First-principles data

PET-OMat-S (machine-learned potential) run on Ti6InBi in Pm-3, #200, neutral point defect V_Bi, 32-atom simulation cell, with respect to the elemental phases finished: formation energy = 2.88 eV
HSE06+D3(BJ) run on AlPS2Se2 in P222, neutral S-on-Se antisite, 24-atom cell, from the pure elements (remark: doubtful: it includes the strain energy of another functional's geometry) finished: formation energy = -0.49 eV
HSE06+D3(BJ) run on HfZrSe2Te2 in Pm, #6, neutral point defect V_Te (site 1 of 4), 24-atom simulation cell, with respect to the elemental phases (remark: doubtful: it includes the strain energy of another functional's geometry) finished: formation energy = 3.67 eV
optB88-vdW run on MgY3N in Pm-3m, neutral Y interstitial, 40-atom cell, from the pure elements (remark: doubtful: it includes the strain energy of another functional's geometry) finished: formation energy = 3.83 eV